Co5 Ge4 Ni3 (space group Pmm2) was studied in AM05, where its electronic density of states near the Fermi level (within about 0.4 eV) equals 0.887 states/eV per atom, its spin polarisation near the Fermi level equals -8.08 % and its largest on-site spin moment equals 0.207 μB. Within PET-MAD-S 1.6 (machine-learned potential), B1 C2 Ti3 (space group I4/mmm) (P = 16 GPa) is found to have a V/N of 10.0 A^3/atom.